DFT results

In2GaAl2P5 (space group R3m); PET-MAD-S 1.6+D3(BJ) (machine-learned potential); lowest optical phonon frequency at Γ (imaginary shown as negative): 43.52 cm⁻¹
Hg1 Mg1 S2 (space group P3m1, #156); PET-OMat-S (machine-learned potential); lowest optical phonon frequency at Γ (imaginary shown as negative): 52.76 cm⁻¹
AlCu2InO4 (space group P2/m); MACE-MPA-0 (machine-learned potential); lowest optical phonon frequency at Γ (imaginary shown as negative): 91.03 cm⁻¹
BaSrPI (space group R3m); DFT-PBEsol; lowest optical phonon frequency at Γ (imaginary shown as negative): 58.57 cm⁻¹
B1 Li1 Se2 (space group P3m1, #156); DFT (LDA); lowest optical phonon frequency at Γ (imaginary shown as negative): 61.58 cm⁻¹
tetragonal BiOCl (space group P4/nmm), at 2 GPa; PBE+D3(BJ); lowest optical phonon frequency at Γ (imaginary shown as negative): 73.88 cm⁻¹; mean high-frequency relative permittivity: 6.289
Bi1 In1 Pt2 Y1 (space group P4/nmm, #129); DFT-PBEsol; lowest optical phonon frequency at Γ (imaginary shown as negative): -44.73 cm⁻¹
Ca1 O6 Sr1 Ti1 Zr1 (space group Pmm2, #25); DFT-PBEsol; lowest optical phonon frequency at Γ (imaginary shown as negative): 66.27 cm⁻¹
Cd1 H2 O2, 2D sheet, in-plane strain: -2%, biaxial; DFT (r2SCAN); lowest optical phonon frequency at Γ (imaginary shown as negative): 234.0 cm⁻¹
Li1 Sb1 Te2 (space group R-3m, #166); PET-OMAD-S (machine-learned potential); lowest optical phonon frequency at Γ (imaginary shown as negative): 51.82 cm⁻¹
CuPt-ordered InGaP2 (space group R3m, #160), (0001) biaxial strain, ε_∥ = +3%, ε_⊥ = 0; GFN1-xTB (tight binding); lowest optical phonon frequency at Γ (imaginary shown as negative): 58.90 cm⁻¹
C1 Hg1 O1 Zr1 (space group P3m1, #156); MACE-MPA-0 (machine-learned potential); lowest optical phonon frequency at Γ (imaginary shown as negative): 12.50 cm⁻¹